First-principles data

Na2LaYO4 (space group P2/m) by r²SCAN → electron effective mass m* 0.73 m_0
V3Ru4Cu (space group R-3m) by r²SCAN → N(EF) 0.29 per eV per atom
Pd14SnSb (space group P4/mmm) by r²SCAN → worst-axis ρ0λ 12.4 ×10⁻¹⁶ Ω m²
Pd8Sn (space group I4/mmm) by r²SCAN → calculated energy gap 0.00 eV
RuOsSb4 (space group P2/m) by r²SCAN → electron occupation of the 4d subshell per ruthenium atom 7.6, ruthenium 4d band centre (filled states only, valence band top at zero) -2.23 eV, electron occupation of the 5d subshell per osmium atom 7.3, osmium 5d band centre (filled states only, valence band top at zero) -2.38 eV, electron occupation of the 5s subshell per antimony atom 1.6, antimony 5s band centre (filled states only, valence band top at zero) -9.40 eV
Mg6Ga5Ge (space group Cmmm) by r²SCAN → electron occupation of the 4p subshell per germanium atom 3.4, Ge 4p-band center vs. EF (occupied states) -3.12 eV
GdTaO4 (space group I41/a) by r²SCAN → absolute value of the spin moment μS at the Gd site (SOC included) 6.86 μ_B
CdSeO4·H2O (space group P21/c) by r²SCAN → pressure derivative of the band gap 66.4 meV/GPa, calculated change in band gap per unit volumetric strain -2.11 eV, calculated dE_g^dir/d ln V -2.11 eV, modulus of hydrostatic compression 31.8 GPa
ZnZr2Se4 (space group Fd-3m) by r²SCAN → Zn 3d PDOS at EF (states/eV/Zn atom) 0.003, Zr 4d PDOS at EF (states/eV/Zr atom) 1.76, Se 4p PDOS at EF (states/eV/Se atom) 0.11
ScSbO4 (space group I41md) by r²SCAN → electron occupation of the 2p subshell per oxygen atom 5.0, oxygen 2p band centre (filled states only, valence band top at zero) -2.53 eV
LiLaP4O12 (lithium lanthanum tetraphosphate) (space group C2/c) by r2SCAN + spin-orbit coupling → valence-band spin splitting Δv 0.00 meV, spin-splitting coefficient αVB 0.00 eV Å, SOC-induced conduction-band spin splitting 0.00 meV, conduction-band spin-splitting coefficient α 0.00 eV Å
Hf4CuGaC2 (space group P-6m2) by r²SCAN → electron occupation of the 4p subshell per gallium atom 2.2, Ga 4p-band center vs. EF (occupied states) -2.23 eV, electron occupation of the 2p subshell per carbon atom 3.3, C 2p-band center vs. EF (occupied states) -3.51 eV
TiPd2Cu (space group P4/mmm) by r²SCAN → volume-normalized absorption cross section of a small nanosphere in water (400–700 nm) 9.2 μm²/μm³, volume-normalized absorption cross section of a small nanosphere in water (700–1350 nm) 3.9 μm²/μm³
Pd6Ga2Sb (space group P-62m) by r²SCAN → absorptive part of the interband relative permittivity at 3 eV 9.6, absorptive part of the interband relative permittivity at 5 eV 6.8
Ti6Sn2P (space group P-62m) by r²SCAN → worst-axis ρ0λ 42.8 ×10⁻¹⁶ Ω m²
KThBr5 (space group Cmcm) by r2SCAN+rVV10 → minimum Th–Br interatomic distance 2.84 Å, minimum K–Br interatomic distance 3.19 Å
ZrNiIr (space group P63/mmc) by r²SCAN → minimum Zr–Ni interatomic distance 2.51 Å, shortest Ir–Ir distance 2.73 Å
MgNiIrZn (space group F-43m), 193Ir Mössbauer spectrum by r²SCAN → Ir Mössbauer isomer shift with respect to iridium metal -0.27 mm/s, Ir quadrupole splitting 0.00 mm/s
LaRhPdSn2 (space group P21/m) by r²SCAN → atomic volume 22.4 A^3/atom
FeCoAs4 (space group P2/m) by r²SCAN → Vzz(Fe) 5.73 ×10²¹ V/m², asymmetry parameter η of the Fe EFG tensor 0.82, Vzz(Co) 8.10 ×10²¹ V/m², asymmetry parameter η of the Co EFG tensor 0.91, magnitude of e²qQ/h at the Co site 82.2 MHz, frequency of the uppermost Co NQR line 16.0 MHz
CsTlMn2Cl6 (space group C2/c) by r2SCAN+U+rVV10 → calculated minimum direct band gap 4.18 eV, calculated band gap with SOC 3.98 eV
SrCaMo2O8 (space group I-4m2) by r²SCAN → shear modulus G 25.9 GPa, E-modulus 69.3 GPa, Poisson ratio 0.34, ρ 3.91 g/cm³, modulus of hydrostatic compression 71.6 GPa, A^U 3.6
HfCo7 (space group P4/mmm) by r²SCAN → magnetic moment on the hafnium atom -0.31 μ_B
V2W5Mo5 (space group C2/m) by r²SCAN → average net Bader charge per V atom 0.79 e, average net Bader charge per W atom -0.29 e, average net Bader charge per Mo atom -0.03 e
AlTiTaO6 (space group P42nm) by HSE → calculated minimum direct band gap 3.67 eV, calculated band gap with SOC 3.67 eV, calculated min. direct gap (incl. SOC) 3.67 eV
Hg2PuF8 (space group C2) by HSE → calculated minimum direct band gap 3.69 eV
Sr2GaSbS5 (space group Cmc21) by r2SCAN + spin-orbit coupling → valence-band spin splitting Δv 1 meV, SOC-induced conduction-band spin splitting 12 meV, conduction-band spin-splitting coefficient α 0.20 eV Å
MgTa6C3S6 (space group C2/m) by r²SCAN → elastic tensor component C11 278 GPa, elastic tensor component C12 73.9 GPa, elastic tensor component C13 47.1 GPa, elastic tensor component C22 277 GPa, elastic tensor component C23 47.6 GPa, elastic tensor component C33 136 GPa
Cs2HgTe2 (space group I4/mmm) by r2SCAN+rVV10 → formation enthalpy -0.88 eV per atom
Ti6Ge2As (space group P-62m) by r²SCAN → CIELAB lightness 74, a* (CIELAB colour) 12, b* coordinate in CIELAB colour space 1, chroma (C*ab) 12
CaPd2Ga5 (space group Immm) by r²SCAN (remark: metallic, and in good metals electrons carry most of the heat) → B/G 2.63, longitudinal acoustic velocity 4.34 km/s, sound velocity vT (shear mode) 2.18 km/s, average sound velocity 2.45 km/s, Debye temperature θD 278 K, minimum lattice thermal conductivity 0.70 W/m-K
LiPdPaTe3 (space group P21/m) by r2SCAN+rVV10 shifted to the HSE06 gap → refractive index at 589 nm for light polarized at 26° to a 3.33, n (λ = 589 nm, E at 18° to c) 3.99, nb(589 nm) 4.27